Simulation summary

r2SCAN meta-GGA gives Ag2Au4YLa5 in I4mm, tetragonal (remark: without LO-TO splitting) a highest optical phonon frequency at Γ of 128 1/cm.
HSE06 hybrid DFT predicts that GaGd3O6 in Cm, monoclinic (remark: doubtful: the cell and its end members may not have kept one structure) has a mixing energy relative to Ga2O3 and Gd2O3 in the C2/m structure of 131.6 meV per atom.